DFT results

RhScTi in P4/nmm was studied in r2SCAN+rVV10, where its density of states within about 0.4 eV of the Fermi energy equals 0.851 states/eV per atom.
V_Mo^{0} in MoW2 in Cmmm (24 atoms/cell) was studied in r2SCAN, where its density of states within about 0.4 eV of the Fermi energy equals 0.514 states/eV per atom.
Within PBEsol, V_Pd^{0} (site 3 of 7) in BiCuPd14 in Amm2 (32 atoms/cell) is found to have a density of states within about 0.4 eV of the Fermi energy of 1.303 states/eV per atom.
Within r2SCAN, V_Pt^{0} (site 6 of 7) in Ag3Pt13 in Amm2 (32 atoms/cell) is found to have a density of states within about 0.4 eV of the Fermi energy of 1.144 states/eV per atom.